Calculated properties

Calculations on CH₃O(ads) on Mo(110) (simulation cell of 1.12 nm² in the surface plane) with rev-vdW-DF2 yield a mean formation energy per adsorbate (0.9 per nm², against CH4(g), H2O(g) and H2(g)) of -0.54 eV, a mean formation energy per adsorbate (3.6 per nm², against CH4(g), H2O(g) and H2(g)) of -0.53 eV, a mean formation energy per adsorbate (5.3 per nm², against CH4(g), H2O(g) and H2(g)) of -0.45 eV, a mean formation energy per adsorbate (7.1 per nm², against CH4(g), H2O(g) and H2(g)) of -0.28 eV, a mean formation energy per adsorbate (8.9 per nm², against CH4(g), H2O(g) and H2(g)) of -0.13 eV and a mean formation energy per adsorbate (10.7 per nm², against CH4(g), H2O(g) and H2(g)) of 0.11 eV. With rev-vdW-DF2, we obtain for an adlayer of iPr-amd on Co/Si-terminated CoSi2(110) (1.62 nm² cell, iPr-amd: N,N'-diisopropylacetamidinate) (remark: not checked against measurements; a forced packing, past saturation) a mean formation energy per adsorbate (2.5 per nm², against CH4(g), NH3(g) and H2(g)) of 6.36 eV. With optB88-vdW//rev-vdW-DF2, we obtain for an atomic F adlayer on the Mo/Si-terminated (110) surface of tetragonal MoSi₂ (simulation cell of 1.25 nm² in the surface plane) (remark: not checked against measurements; at best metastable in rev-vdW-DF2) a mean formation energy per adsorbate (16.8 per nm², against F2(g)) of -3.24 eV. With r2SCAN+rVV10//rev-vdW-DF2, we obtain for atomic carbon adsorbed as a layer on Ir(211) (simulation cell of 1.09 nm² in the surface plane) (remark: the surface itself rearranges) a mean formation energy per adsorbate (16.4 per nm², against CH4(g) and H2(g)) of 2.40 eV and a mean formation energy per adsorbate (17.4 per nm², against CH4(g) and H2(g)) of 2.47 eV. Calculations on CHC/RuAl(110), Al/Ru-terminated surface (simulation cell of 1.01 nm² in the surface plane) with RPBE//rev-vdW-DF2 (remark: not checked against measurements; at best metastable in rev-vdW-DF2; a forced packing, past saturation) yield a mean formation energy per adsorbate (8.9 per nm², against CH4(g) and H2(g)) of 3.93 eV. With RPBE//rev-vdW-DF2, we obtain for an adlayer of Me-amd on Al/Co-terminated CoAl(110) (0.91 nm² cell, Me-amd: N,N'-dimethylacetamidinate) (remark: not checked against measurements) a mean formation energy per adsorbate (1.1 per nm², against CH4(g), NH3(g) and H2(g)) of 4.90 eV, a mean formation energy per adsorbate (2.2 per nm², against CH4(g), NH3(g) and H2(g)) of 5.03 eV, a mean formation energy per adsorbate (3.3 per nm², against CH4(g), NH3(g) and H2(g)) of 5.56 eV and a mean formation energy per adsorbate (4.4 per nm², against CH4(g), NH3(g) and H2(g)) of 6.61 eV. Calculations on a layer of adsorbed SiF on silicon-terminated TiSi₂ (111) with the C54 structure (Strukturbericht) (simulation cell of 1.36 nm² in the surface plane) with rev-vdW-DF2 (remark: not checked against measurements; at best metastable in rev-vdW-DF2) yield a mean formation energy per adsorbate (5.9 per nm², against HF(g), SiH4(g) and H2(g)) of -1.50 eV. With RPBE//rev-vdW-DF2, we obtain for atomic O adsorbed on Si-terminated IrSi(011) (axes b < a < c) (simulation cell of 1.57 nm² in the surface plane) (remark: not checked against measurements) a mean formation energy per adsorbate (0.6 per nm², against O2(g)) of -1.89 eV. With RPBE//rev-vdW-DF2, we obtain for CN(ads) on Ru(101̄1) (simulation cell of 0.93 nm² in the surface plane) (remark: a forced packing, past saturation) a mean formation energy per adsorbate (11.9 per nm², against CH4(g), NH3(g) and H2(g)) of 3.21 eV and a mean formation energy per adsorbate (15.1 per nm², against CH4(g), NH3(g) and H2(g)) of 3.84 eV. With optB88-vdW//rev-vdW-DF2, we obtain for a layer of adsorbed CH₃O on aluminum-terminated Al₃Ta (110) (simulation cell of 1.4 nm² in the surface plane) (remark: not checked against measurements; the surface itself rearranges; may be far too high, as forms that rebuild the surface were set aside) a mean formation energy per adsorbate (11.5 per nm², against CH4(g), H2O(g) and H2(g)) of -0.17 eV and a mean formation energy per adsorbate (12.9 per nm², against CH4(g), H2O(g) and H2(g)) of -0.02 eV. Calculations on an EtCp overlayer on the (111) face of nickel (simulation cell of 0.85 nm² in the surface plane) with r2SCAN+rVV10//rev-vdW-DF2 (remark: not checked against measurements; a forced packing, past saturation) yield a mean formation energy per adsorbate (4.7 per nm², against CH4(g) and H2(g)) of 7.39 eV. With RPBE//rev-vdW-DF2, we obtain for an adlayer of atomic H on Rh(111) (1.01 nm² cell) a mean formation energy per adsorbate (1.0 per nm², against H2(g)) of -0.37 eV, a mean formation energy per adsorbate (4.0 per nm², against H2(g)) of -0.37 eV, a mean formation energy per adsorbate (6.0 per nm², against H2(g)) of -0.36 eV, a mean formation energy per adsorbate (7.9 per nm², against H2(g)) of -0.36 eV, a mean formation energy per adsorbate (9.9 per nm², against H2(g)) of -0.35 eV and a mean formation energy per adsorbate (11.9 per nm², against H2(g)) of -0.35 eV.